First-principles data

La2LuCl9 (P321)
functional: hybrid DFT (HSE06)
volume per atom: 41.0 A^3/atom